DFT results

r2SCAN run on AgRbCs4O2Se in P4/mmm finished: m_e* = 0.55 m0
PBEsol run on Al8PAs5Sb2 in R3m, -0.5% biaxial strain in the (11-20) plane (remark: doubtful: the gap is so narrow that the bands may be inverted) finished: m_e* = 0.35 m0
r2SCAN run on In2Ba3O6 in I4/mmm finished: m_e* = 0.36 m0
r2SCAN run on KAsN2 in Fd-3m finished: m_e* = 0.25 m0
LDA+U+SOC run on MgGdAsO in P4/nmm finished: m_e* = 0.33 m0
LDA run on C2H6N4Se2 in P21/c, +1% biaxial strain in the (001) plane finished: m_e* = 3.24 m0
r2SCAN run on TlAgRb2F6 in C2/m, ε = +2% along [100], all other strain components zero finished: m_e* = 0.54 m0
LDA run on Ca2Sr2Sb2Se in I4/mmm finished: m_e* = 0.28 m0
r²SCAN+rVV10 run on SnGeSe2 in Pmn2_1, uniaxial [100] strain of +0.5% finished: m_e* = 0.31 m0
PBEsol run on TaNaLi2Se2S2 in Fmm2 finished: m_e* = 0.96 m0
r2SCAN run on Zn2BeCd3Se6 in P3m1 finished: m_e* = 0.12 m0
SOGGA run on KAlTe2 in P42/m, +1.5% biaxial strain in the (001) plane finished: m_e* = 0.70 m0
LDA run on TaRbBr6 in R-3m, fixed RbTaCl6 cell finished: m_e* = 1.04 m0
HSE06+D3 run on Kr in Fm-3m, 8 GPa finished: m_e* = 0.34 m0; vs measured: Kr (solid, Fm-3m) at ambient pressure: electron mass 0.5 m_e (from Wannier series of methyl iodide impurity, impurity absorption spectra)
HISS run on GaAlZn2Ag2Se6 in P1, uniaxial [010] strain of -4.5% finished: m_e* = 0.16 m0
HSE06+D3(BJ) run on CuC2N3 in Cmcm finished: m_e* = 0.38 m0